First-principles data

At the one-shot HSE06 on r²SCAN+rVV10 orbitals and geometries level, a free-standing ZrO₂ slab (parent phase: tetragonal P42/nmc, orientation: (112), cation layers: 4) (indexed on a 3.6 × 3.6 × 5.2 Å cell, bare) (remark: not checked against measurements) shows a relative energy of the parent bulk polymorph, referenced to bulk monoclinic P21/c of 96.6 meV per cation. According to PBEsol on r²SCAN+rVV10 geometries, a free-standing Hf₀.₅Zr₀.₅O₂ slab (parent phase: tetragonal P42/nmc, orientation: (112), cation layers: 3) (indexed on a 3.6 × 3.6 × 5.2 Å cell, Hf and Zr in alternate planes, bare, held to its symmetry) (remark: not checked against measurements) has a relative energy of the parent bulk polymorph, referenced to bulk monoclinic P21/c of 106.6 meV per cation. At the r²SCAN+rVV10 level, a free-standing HfO₂ slab (parent phase: tetragonal P42/nmc, orientation: (001), cation layers: 6) (indexed on a 3.6 × 3.6 × 5.2 Å cell, with 1 HCl taken up on each face per 25 Å² cell) (remark: not checked against measurements) shows a relative energy of the parent bulk polymorph, referenced to bulk monoclinic P21/c of 127.8 meV per cation.